Computed values

SrLaAlS4 (P21/m, No. 11), holes
functional: r2SCAN + SOC
Seebeck coefficient S at T = 600 K and doping concentration 1e+18 cm⁻³: 636 uV/K
Seebeck coefficient S at T = 600 K and doping concentration 1e+19 cm⁻³: 438 uV/K
Seebeck coefficient S at T = 600 K and doping concentration 1e+20 cm⁻³: 242 uV/K
Seebeck coefficient S at T = 600 K and doping concentration 1e+21 cm⁻³: 66 uV/K

DyAuPb (F-43m, No. 216), n-type carriers
functional: DFT-HSE06
Seebeck coefficient S at T = 600 K and doping concentration 1e+18 cm⁻³: -29 uV/K
Seebeck coefficient S at T = 600 K and doping concentration 1e+19 cm⁻³: -60 uV/K
Seebeck coefficient S at T = 600 K and doping concentration 1e+20 cm⁻³: -165 uV/K
Seebeck coefficient S at T = 600 K and doping concentration 1e+21 cm⁻³: -60 uV/K

cubic Rb2KGaF6, n-type carriers
functional: r2SCAN + SOC
Seebeck coefficient S at T = 600 K and doping concentration 1e+18 cm⁻³: -497 uV/K
Seebeck coefficient S at T = 600 K and doping concentration 1e+19 cm⁻³: -301 uV/K
Seebeck coefficient S at T = 600 K and doping concentration 1e+20 cm⁻³: -126 uV/K

La2PtO4 (Cmce), holes
functional: r2SCAN + SOC
remark: The undoped crystal's own electrons and holes change the coefficient by 10 μV/K or more up to 10¹⁸ per cm³ at 600 K and up to 10²⁰ at 900 K, and the second set's often at heavier doping and lower temperature too. Those values, of which some even have their sign reversed, hang on the gap, and on giving electrons and holes the same relaxation time. r2SCAN usually makes a gap too narrow. HSE06 gives these bands a gap of 1.76 eV
Seebeck coefficient S at T = 600 K and doping concentration 1e+18 cm⁻³: 396 uV/K
Seebeck coefficient S at T = 600 K and doping concentration 1e+19 cm⁻³: 620 uV/K
Seebeck coefficient S at T = 600 K and doping concentration 1e+20 cm⁻³: 430 uV/K
Seebeck coefficient S at T = 600 K and doping concentration 1e+21 cm⁻³: 232 uV/K

ZnScF5 (C2/c, No. 15), n-type carriers
functional: r2SCAN + SOC
Seebeck coefficient S at T = 600 K and doping concentration 1e+18 cm⁻³: -572 uV/K
Seebeck coefficient S at T = 600 K and doping concentration 1e+19 cm⁻³: -375 uV/K
Seebeck coefficient S at T = 600 K and doping concentration 1e+20 cm⁻³: -195 uV/K
Seebeck coefficient S at T = 600 K and doping concentration 1e+21 cm⁻³: -89 uV/K

La2ScSbO7 (Imma, No. 74), n-type carriers
functional: HSE06 + SOC
Seebeck coefficient S at T = 600 K and doping concentration 1e+18 cm⁻³: -508 uV/K
Seebeck coefficient S at T = 600 K and doping concentration 1e+19 cm⁻³: -312 uV/K
Seebeck coefficient S at T = 600 K and doping concentration 1e+20 cm⁻³: -136 uV/K
Seebeck coefficient S at T = 600 K and doping concentration 1e+21 cm⁻³: -37 uV/K

ZnGaAlTe3Se (P1), electrons
functional: HSE06 + SOC
Seebeck coefficient S at T = 600 K and doping concentration 1e+18 cm⁻³: -506 uV/K
Seebeck coefficient S at T = 600 K and doping concentration 1e+19 cm⁻³: -314 uV/K
Seebeck coefficient S at T = 600 K and doping concentration 1e+20 cm⁻³: -159 uV/K
Seebeck coefficient S at T = 600 K and doping concentration 1e+21 cm⁻³: -69 uV/K

Er2NiAs2 (P63/mmc, No. 194), holes
functional: r2SCAN + SOC
remark: The undoped crystal's own electrons and holes change the coefficient by 10 μV/K or more up to 10²¹ per cm³ at 300 K, up to 10²¹ at 600 K and up to 10²¹ at 900 K, and the second set's often at heavier doping and lower temperature too. Those values, of which some even have their sign reversed, hang on the overlap, and on giving electrons and holes the same relaxation time. r2SCAN can close a real gap. In the DFT code and without spin-orbit coupling, HSE06 gives these bands no gap
Seebeck coefficient S at T = 600 K and doping concentration 1e+18 cm⁻³: -19 uV/K
Seebeck coefficient S at T = 600 K and doping concentration 1e+19 cm⁻³: -18 uV/K
Seebeck coefficient S at T = 600 K and doping concentration 1e+20 cm⁻³: -17 uV/K
Seebeck coefficient S at T = 600 K and doping concentration 1e+21 cm⁻³: -3 uV/K

Ge2Sb2S5 (P-3m1, No. 164), holes
functional: HSE06 + SOC
Seebeck coefficient S at T = 600 K and doping concentration 1e+18 cm⁻³: -51 uV/K
Seebeck coefficient S at T = 600 K and doping concentration 1e+19 cm⁻³: -41 uV/K
Seebeck coefficient S at T = 600 K and doping concentration 1e+20 cm⁻³: 42 uV/K
Seebeck coefficient S at T = 600 K and doping concentration 1e+21 cm⁻³: 38 uV/K

barium molybdate (BaMoO4) (I41/amd, No. 141), holes
functional: HSE06 + SOC
Seebeck coefficient S at T = 600 K and doping concentration 1e+18 cm⁻³: 848 uV/K
Seebeck coefficient S at T = 600 K and doping concentration 1e+19 cm⁻³: 649 uV/K
Seebeck coefficient S at T = 600 K and doping concentration 1e+20 cm⁻³: 451 uV/K
Seebeck coefficient S at T = 600 K and doping concentration 1e+21 cm⁻³: 254 uV/K

Ba2Cu2TeSF2 (P4mm), electrons
functional: HSE06 + SOC
Seebeck coefficient S at T = 600 K and doping concentration 1e+18 cm⁻³: -498 uV/K
Seebeck coefficient S at T = 600 K and doping concentration 1e+19 cm⁻³: -303 uV/K
Seebeck coefficient S at T = 600 K and doping concentration 1e+20 cm⁻³: -136 uV/K
Seebeck coefficient S at T = 600 K and doping concentration 1e+21 cm⁻³: -73 uV/K

strontium germanate (SrGeO3) (P-1, No. 2), holes
functional: r2SCAN + SOC
remark: The holes are so heavy that they may hop rather than move in bands, which the calculation assumes
Seebeck coefficient S at T = 600 K and doping concentration 1e+18 cm⁻³: 768 uV/K
Seebeck coefficient S at T = 600 K and doping concentration 1e+19 cm⁻³: 570 uV/K
Seebeck coefficient S at T = 600 K and doping concentration 1e+20 cm⁻³: 371 uV/K
Seebeck coefficient S at T = 600 K and doping concentration 1e+21 cm⁻³: 168 uV/K